[ωB97M-V/SMD//B3LYP-D4] intermediate in the aqueous oxidation of the Si-H bond of Si-H at a corner of a ten-atom cage cut from silicon and capped with H, as on a (111) face (a cluster model of silicon) by H2O2 with NH3, 3 further explicit waters, etchant at 1 mol/L, its parts already together, multistep oxidation; at this point: adduct: Wiberg bond order between the central Si and the leaving H = 0.89, IAO partial charge of the central Si = 0.32 e, net atomic charge of the leaving H from IAO population analysis = -0.14 e, Wiberg bond order of the new Si–O bond = 0.30
[ωB97M-V//ωB97X-D3(BJ)] the gas-phase protolysis Ta(CH3O)3Cl2 + CH3OH → Ta(CH3O)4Cl + HCl: Eckart transmission coefficient for the highest-energy transition state at 100 °C = 1, Eckart transmission coefficient for the highest-energy transition state at 200 °C = 1, Eckart transmission coefficient for the highest-energy transition state at 300 °C = 1, Eckart transmission coefficient for the highest-energy transition state at 400 °C = 1